Simulation summary

polar Pca2₁ phase of HfO2 with 3.12 cat.% Be and compensating vacancies on 1.56% of O sites, stress-free, one quasi-random Hf31BeO63 cell, uniform polarization reversal with oxygen crossing the cation planes, through Pbcm
functional: HSE06 on r²SCAN+rVV10 geometries
remark: not checked against measurements
activation barrier for ferroelectric switching: 201.4 meV per formula unit

polar orthorhombic (Pca21) Hf0.5Zr0.5O2 with Si on 6.25% of the cation sites, (111) film at -1% biaxial strain, one quasi-random Hf15Zr15Si2O64 cell, uniform polarization reversal with the polar and spacer layers swapping roles
functional: r²SCAN+rVV10
remark: not checked against measurements; another path to the same state is lower
activation barrier for ferroelectric switching: 37.2 meV per formula unit

polar Pca2₁ phase of Hf0.5Zr0.5O2 with 6.25 cat.% Al and compensating vacancies on 1.56% of O sites, (001) film at +2% biaxial strain, one quasi-random Hf15Zr15Al2O63 cell, lowest unconstrained path found for polarization reversal in 32 formula units
functional: r²SCAN+rVV10
remark: not checked against measurements; the path passes a structure below both polar states; its saddle is one of uniform reversal
activation barrier for ferroelectric switching: 31.2 meV per formula unit

HfO2 in the polar orthorhombic Pca2_1 structure with Ce replacing 6.25% of the cations, the dopants filling adjacent (001) cation planes of the polar phase in turn, stress-free, Hf30Ce2O64 cell, lowest unconstrained path found for polarization reversal in 32 formula units
functional: DFT (LDA)
remark: not checked against measurements
activation barrier for ferroelectric switching: 62.4 meV per formula unit

orthorhombic Pca2₁ HfO2, (001) film at 0% biaxial strain, uniform polarization reversal with the polar and spacer layers swapping roles
functional: RPA@r²SCAN on r²SCAN+rVV10 geometries
remark: not checked against measurements
activation barrier for ferroelectric switching: 88.4 meV per formula unit

polar orthorhombic (Pca21) Hf0.5Zr0.5O2 with Ce on 6.25% of the cation sites, (111) film at -1% biaxial strain, one quasi-random Hf15Zr15Ce2O64 cell, uniform polarization reversal through the tetragonal structure
functional: DFT-PBEsol
remark: not checked against measurements
activation barrier for ferroelectric switching: 49.7 meV per formula unit
energy of the polarization-reversed state with respect to the starting state, for a fixed dopant arrangement: 5.9 meV per formula unit
spontaneous polarisation along c, taken as half the switched charge: 53.8 μC cm⁻²

wurtzite GaN with 12.5% Mg and 12.5% Si on the cation sublattice, stress-free, one quasi-random Ga36Mg6Si6N48 cell, lowest unconstrained path found for polarization reversal in 48 formula units
functional: DFT (r2SCAN)
remark: not checked against measurements
activation barrier for ferroelectric switching: 92.1 meV per formula unit

Lu-doped wurtzite AlN with Lu on 4.17% of cation sites, stress-free, one quasi-random Al46Lu2N48 cell, lowest unconstrained path found for polarization reversal in 48 formula units
functional: HSE06 on r²SCAN+rVV10 geometries
remark: not checked against measurements
activation barrier for ferroelectric switching: 82.5 meV per formula unit